Calculated properties

barium metavanadate (BaV2O6) (space group #21), oxygen vacancy, crystallographic site 8l, frac. coords. 0.17 0.0 0.7, growth regime where the defect forms most easily by r2SCAN with HSE06 band edges (remark: further charges may be stable) -> formation energy with the Fermi level at midgap -0.38 eV
zircon (ZrSiO4), oxygen vacancy, growth conditions most conducive to defect formation by r2SCAN with HSE06 band edges (remark: further charges may be stable) -> formation energy with the Fermi level at midgap 1.39 eV
Ba3Sn2P4 (space group #14), substitutional silicon impurity at the phosphorus site, crystallographic site 4e at (0.47, 0.07, 0.28), synthesis conditions most favoring the defect by r2SCAN+rVV10 with HSE06 band edges (remark: further charges may be stable) -> formation energy with the Fermi level at midgap 1.66 eV
Cu2MgSiSe3S (space group #8), interstitial hydrogen, growth conditions most conducive to defect formation by r2SCAN with HSE06 band edges -> formation energy with the Fermi level at midgap 1.74 eV
MgSi2B12 (space group Pnma), C on Si's site, site 4c at 0.08 0.25 0.87, in the growth that favours it most by r2SCAN with HSE06 band edges -> formation energy with the Fermi level at midgap 1.76 eV
MgCoBO4 (space group #62), oxygen vacancy, Wyckoff 4c, x = 0.05, y = 0.25, z = 0.74, in the chemical potential limit that most favors the defect by r2SCAN with HSE06 band edges (remark: further charges may be stable) -> formation energy with the Fermi level at midgap 2.47 eV
cadmium diphosphide (CdP2) (space group #33), cadmium vacancy, growth conditions most conducive to defect formation by r2SCAN with HSE06 band edges (remark: further charges may be stable) -> formation energy with the Fermi level at midgap 1.67 eV
Li2Pt(IO3)6 (space group #143), oxygen self-interstitial, in equilibrium with the host's decomposition products by r2SCAN with HSE06 band edges -> formation energy with the Fermi level at midgap 1.60 eV